Calculated properties

With transition-state theory on r2SCAN+rVV10 (no better than guessing on published processes), we obtain for the initial uptake of HfCl4 after the inhibitor (dimethylamino)trimethylsilane (100 Pa; a layer with a one-molecule gap in each cell wherever it stays) on TiSi2(001) (C54, bare) vs. SiO2 (amorphous, 4.1 OH/nm²) (precursor pressure of 10 Pa) (remark: this method missed its lab check on sticking probabilities; first steps on ideal surfaces, not a film's selectivity; one patch of a glass that a learned potential made; the slab has a lower form; this approach missed its lab check on selectivity; uptake on SiO2 may be too high; uptake on TiSi2(001) is rough) a log10 of the uptake rate on TiSi2(001) over that on SiO2 (150 °C) of 1.5 and a log10 of the uptake rate on TiSi2(001) over that on SiO2 (250 °C) of 2.0.